With DFT-HSE06, we obtain for Be2Sn2P3As (C2) a calculated smallest valence-to-conduction band gap at the same k-point of 1.599 eV.
With DFT-r2SCAN, we obtain for Mg2Cd2STe3 (#8) a shortest Mg nearest-neighbour distance of 2.541 Å and a first-shell Mg bond distance (max.) of 2.856 Å.
With MACE-MPA-0 (machine-learned potential), we obtain for ordered InP0.8Sb0.2 (#160) (remark: without LO-TO splitting) a highest Γ-point phonon frequency of 322 cm^-1.
Calculations on Te4Sb3AsCl4 (#8) with PET-MAD-S 1.6+D3(BJ) (machine-learned potential) yield a lowest zone-center optical phonon frequency (negative if imaginary) of 29.13 cm^-1.